Simulation summary

crystal & system & method & remark & result \\
\hline
amorphous In-Ga-Zn-O (In:Ga:Zn = 1:4:1) & O atom (neighbours Ga at 1.83 Å (which has 4 O), Ga at 1.96 Å (4 O), Zn at 1.98 Å (4 O); 2.56 Å from the defect) at an O vacancy holding one H (charge +1; as H on metal; the missing O was bonded to 2 Ga and 1 Zn; nearest metals Zn at 1.6 Å, Ga at 1.7 Å, Ga at 3.1 Å, Ga at 3.1 Å and Ga at 3.3 Å) & r²SCAN ΔSCF & not checked against measurements; a learned potential made the glass; without the cell's charged background, about 0.2 eV higher per unit of positive charge & core-level O 1s binding-energy shift (relative to its element's mean in the defect-free film) -0.44 eV \\
amorphous Al2O3 on amorphous In3GaZn2O8 & O atom (bonded to 1 H at 0.97 Å and 2 Al at 1.79 to 1.85 Å; bonded to the added H; 3.8 Å into the amorphous Al2O3 from the interface) at an O vacancy with added H (charge +3; 4.7 Å into the amorphous Al2O3 from the interface) in a stack & PBEsol ΔSCF on HSE06 geometries & atoms' shifts narrowly missed their lab check; one small model of the interface; includes a wider rearrangement of the stack; atoms move off their sites; the passivant doesn't stay bonded at the defect & core-level O 1s binding-energy shift (relative to the same atom without the defect) 2.57 eV; initial-state part of the O 1s shift (relative to the same atom without the defect) 2.16 eV; final-state (screening) part of the O 1s shift (relative to the same atom without the defect) 0.41 eV \\
amorphous Al2O3 on amorphous InGaZnO4 & O atom (bonded to 1 Al at 1.81 Å and 2 Ga at 1.88 to 1.94 Å; 4.5 Å from the defect's centre; 0.1 Å into the amorphous Al2O3 from the interface) at an O vacancy (charge +2; 0.2 Å into the amorphous InGaZnO4 from the interface) in a stack & HSE06 ΔSCF & atoms' shifts narrowly missed their lab check; one small model of the interface; includes a wider rearrangement of the stack; not converged with the cell's size & core-level O 1s binding-energy shift (relative to the same atom without the defect) 0.77 eV \\
bare Ir(111) surface & O atom (bonded to 3 Ir of the surface) of the adsorbed product of the step OH* → O* + H* (earlier: OH is adsorbed alone), adsorption density 0.98 nm⁻² & r²SCAN ΔSCF on r²SCAN+rVV10 geometries & not checked against measurements; the product may have lower forms & core-level O 1s binding-energy shift (relative to O bonded to 2 H in gaseous H2O, after adding the adsorbate-free surface's work function) -4.22 eV; initial-state part of the O 1s shift (relative to O bonded to 2 H in gaseous H2O, after adding the adsorbate-free surface's work function) 2.42 eV; final-state (screening) part of the O 1s shift (relative to O bonded to 2 H in gaseous H2O, after adding the adsorbate-free surface's work function) -6.64 eV \\
a-Ga-Zn-O (cation ratio Ga:Zn = 1:5) & O atom (of a hydroxyl; neighbours Ga at 1.91 Å (which has 4 O), Zn at 2.08 Å (4 O), Zn at 2.18 Å (5 O); H at 0.971 Å; 0.97 Å from the defect) at interstitial H (charge -1; as a hydroxyl; nearest metals Ga at 2.4 Å, Zn at 2.6 Å, Zn at 2.7 Å, Zn at 2.8 Å and Zn at 2.8 Å) & HSE06 ΔSCF on r²SCAN geometries & a learned potential made the glass; metals trap two of the electrons, and in HSE06 such forms are almost never as stable as charge +1; includes a lasting rearrangement of the glass; without the cell's charged background, about 0.2 eV higher per unit of positive charge & core-level O 1s binding-energy shift (relative to its element's mean in the defect-free film) 1.86 eV \\
orthorhombic Hf0.5Zr0.5O2 between TiN(111) electrodes with 5.6 more O per nm² & O atom (bonded to 1 Si at 1.86 Å, 2 Hf at 2.19 to 2.43 Å and 2 Ti at 2.42 to 2.43 Å; bonded to the added Si; 1.3 Å outside the electrode's outer plane that the polarization points towards) at Si on Ti's site (in the electrode's outer plane that the polarization points towards) in a stack & PBEsol ΔSCF on r²SCAN geometries & atoms' shifts narrowly missed their lab check; one small model of the interface; the oxide has a head-to-head domain wall & core-level O 1s binding-energy shift (relative to the same atom without the defect) 0.38 eV; initial-state part of the O 1s shift (relative to the same atom without the defect) 0.17 eV; final-state (screening) part of the O 1s shift (relative to the same atom without the defect) 0.21 eV \\
α-quartz germanium dioxide & vacancy–Hf complex (v$_{\mathrm{O}}$–Hf$_{\mathrm{Ge}}$), charge +2, atom: O with 1 Ge at 1.74 Å and 1 Hf at 1.97 Å, 1.9 Å from the defect & r²SCAN ΔSCF & such values missed their lab check & core-level O 1s binding-energy shift (relative to the perfect crystal) 0.24 eV; initial-state part of the O 1s shift (relative to the perfect crystal) 0.43 eV; final-state (screening) part of the O 1s shift (relative to the perfect crystal) -0.19 eV \\
amorphous In-Ga-Zn-O (In:Ga:Zn = 2:3:1) & O atom (neighbours Ga at 1.80 Å (which has 4 O), In at 2.08 Å (5 O), In at 2.12 Å (6 O); 4.0 Å from the defect) at an O vacancy holding two H (charge 0; as two H on metals; the missing O was bonded to 1 In and 2 Ga; nearest metals In at 1.9 Å, Ga at 2.0 Å, Ga at 2.5 Å, Ga at 3.2 Å and Ga at 3.6 Å) & LAK ΔSCF on r²SCAN geometries & not checked against measurements; a learned potential made the glass; includes a lasting rearrangement of the glass & core-level O 1s binding-energy shift (relative to its element's mean in the defect-free film) -0.03 eV \\
a-Al$_2$O$_3$/a-InGaZn$_4$O$_7$ stack & O atom (bonded to 1 H at 0.97 Å and 3 Al at 1.91 to 1.98 Å; bonded to the added H; 1.8 Å into the amorphous Al2O3 from the interface) at interstitial H (charge +1; 1.1 Å into the amorphous Al2O3 from the interface) in a stack & HSE06 ΔSCF & atoms' shifts narrowly missed their lab check; one small model of the interface & core-level O 1s binding-energy shift (relative to the mean line inside the amorphous Al2O3 without the defect) 2.13 eV \\
bare hexagonal La$_2$O$_3$(0001) surface & surface O atom (bonded to H and 3 La; 0.5 Å above the adsorbate-free surface's top heavy atom) beside reacted EtSH (split into C2H5S (on La) and H (on O)), adsorption density 0.83 nm⁻² & HSE06 ΔSCF on r²SCAN+rVV10 geometries & its lab check passed, but had no case like this; the substrate's O line converged slowly; other products may be lower; a little less sure, as it converged slowly & core-level O 1s binding-energy shift (relative to the substrate's own line) 3.00 eV \\
bare monoclinic HfO2(001) & O atom (bonded to C; 3.0 Å above the adsorbate-free surface's top heavy atom; one of 3 alike) of intact adsorbed Mo(CO)6, coverage 0.95 per nm² & r²SCAN ΔSCF on r²SCAN+rVV10 geometries & not checked against measurements; the surface is metastable, as it has a lower form; a bond of the surface opens & core-level O 1s binding-energy shift (relative to O bonded to C in gaseous hexacarbonylmolybdenum) -1.40 eV; initial-state part of the O 1s shift (relative to O bonded to C in gaseous hexacarbonylmolybdenum) -0.46 eV; final-state (screening) part of the O 1s shift (relative to O bonded to C in gaseous hexacarbonylmolybdenum) -0.94 eV \\
a-Al$_2$O$_3$ between two Mo(110) contacts (6.2 extra O/nm²) & O atom (bonded to 2 Al at 1.72 to 1.88 Å and 1 Y at 2.17 Å; bonded to the added Y; 3.4 Å into the amorphous Al2O3 from the electrode's outer plane) at Y on Al's site (2.4 Å into the amorphous Al2O3 from the electrode's outer plane) in a stack & r²SCAN ΔSCF & atoms' shifts narrowly missed their lab check; one small model of the interface; the stack has a lower, rebuilt form; the shift's zero is unsure by a few tenths of an eV & core-level O 1s binding-energy shift (relative to the mean line 3 to 5.5 Å from the metal in the amorphous Al2O3 without the defect) -1.03 eV \\